harmonic transition-state theory on optB88-vdW//rev-vdW-DF2 predicts that Al(CH3)3I* + Cu* → Al(CH3)2I* + Cu(CH3)* on Al-terminated θ-CuAl2(001) (remark: the same calculation in rev-vdW-DF2 missed its lab check on barriers; only an estimate, as no saddle converged) has a log10 of the reverse rate coefficient in s⁻¹ per surface site at 300 °C, for unit coverages of the reacting species of 1.0. harmonic transition-state theory on RPBE//rev-vdW-DF2 gives the reaction (Cp)* → cyclo[CCHCHCHCH]* + H* on Si-terminated tetragonal MoSi2(112) a log10 of the reverse rate coefficient in s⁻¹ per surface site at 300 °C, for unit coverages of the reacting species of 1.8. harmonic transition-state theory on r2SCAN+rVV10//rev-vdW-DF2 gives the Langmuir-Hinshelwood step hfac* + CH3OH* → Hhfac* + CH3O* on Ru(0001) (Hhfac: hexafluoroacetylacetone (enol), hfac: hexafluoroacetylacetonate) (remark: the same calculation in rev-vdW-DF2 missed its lab check on barriers) a log10 of the reverse rate coefficient in s⁻¹ per surface site at 300 °C, for unit coverages of the reacting species of 10.6. harmonic transition-state theory on r2SCAN+rVV10//rev-vdW-DF2 predicts that Si–I bond scission in adsorbed SiI on Mo(110) with a Si precoverage of 16.9 × 10^14 cm⁻² (1.12 nm² cell) (remark: the same calculation in rev-vdW-DF2 missed its lab check on clean surfaces' barriers; the barrier may be too high, as the path starts above the reactants' lowest state; the saddle has no imaginary mode on a rigid slab) has a log10 of the reverse rate coefficient in s⁻¹ per surface site at 300 °C, for unit coverages of the reacting species of 10.1. harmonic transition-state theory on RPBE//rev-vdW-DF2 predicts that the reaction Al(CH3CH(CH2)CH3)2(EtCp)* → Al(CH3CH(CH2)CH3)2* + (EtCp)* on Al/Co-terminated CoAl(110) has a log10 of the reverse rate coefficient in s⁻¹ per surface site at 300 °C, for unit coverages of the reacting species of 7.2 and a common logarithm of the reaction probability per molecule striking the surface from the gas at 300 °C of -6.1. harmonic transition-state theory on r2SCAN+rVV10//rev-vdW-DF2 gives the reaction TiCpCl3* → TiCpCl2* + Cl* on Si-terminated C54-TiSi2(111) precovered with 18.4 Si per nm² (1.36 nm² cell) (remark: the same calculation in rev-vdW-DF2 missed its lab check on clean surfaces' barriers; the surface itself rearranges; the layer rearranges into a lower form than its reference; an adsorbed state may be short-lived; the layer is metastable; only an estimate, as no saddle converged; may be too fast, as any rise to the separated fragments isn't counted; a reactant or product has no intact minimum) a log10 of the reverse rate coefficient in s⁻¹ per surface site at 300 °C, for unit coverages of the reacting species of 0.7. harmonic transition-state theory on optB88-vdW//rev-vdW-DF2 gives CHCC* → CH* + C2* on Si-terminated CoSi2(111) with 16.1 preadsorbed Si atoms/nm² (1.12 nm² cell) (remark: the same calculation in rev-vdW-DF2 missed its lab check on clean surfaces' barriers; the barrier may be too high, as the path starts above the reactants' lowest state; the surface itself rearranges; the products may have a lower form, or attract) a log10 of the reverse rate coefficient in s⁻¹ per surface site at 300 °C, for unit coverages of the reacting species of 5.4. harmonic transition-state theory on optB88-vdW//rev-vdW-DF2 predicts that AlH2(N(CH3)3)* → AlH(N(CH3)3)* + H* on Ir(111) (remark: the same calculation in rev-vdW-DF2 missed its lab check on barriers; a bond is so stretched that an adsorbate may be little more than its pieces) has a log10 of the reverse rate coefficient in s⁻¹ per surface site at 300 °C, for unit coverages of the reacting species of 11.8. harmonic transition-state theory on r2SCAN+rVV10//rev-vdW-DF2 gives BH3* dissociation into BH2* + H* on the Rh(111) surface at an acac coverage of 1.3 nm⁻² (1.57 nm² cell, acac: acetylacetonate) (remark: the same calculation in rev-vdW-DF2 missed its lab check on clean surfaces' barriers; a bond is so stretched that an adsorbate may be little more than its pieces; the slab's lower magnetic state isn't used) a log10 of the reverse rate coefficient in s⁻¹ per surface site at 300 °C, for unit coverages of the reacting species of 10.9. harmonic transition-state theory on RPBE//rev-vdW-DF2 gives the reaction Ta(CH3)Cl2* → TaCl2* + CH3* on Si-terminated TaSi2(10-12) a log10 of the reverse rate coefficient in s⁻¹ per surface site at 300 °C, for unit coverages of the reacting species of 4.2. harmonic transition-state theory on RPBE//rev-vdW-DF2 gives the decomposition of adsorbed Mo(NH2)(CO)2 to adsorbed Mo(NH2)(CO) and CO over the Mo/N-terminated (001) surface of β-Mo2N a log10 of the reverse rate coefficient in s⁻¹ per surface site at 300 °C, for unit coverages of the reacting species of 5.6. harmonic transition-state theory on r2SCAN+rVV10//rev-vdW-DF2 gives the decomposition of chemisorbed or physisorbed CoH(PF3)3 to surface-bound Co(PF3)3 and H on Co/Si-terminated CoSi(100) (remark: the same calculation in rev-vdW-DF2 missed its lab check on barriers; the slab's lower magnetic state isn't used) a log10 of the reverse rate coefficient in s⁻¹ per surface site at 300 °C, for unit coverages of the reacting species of 9.9.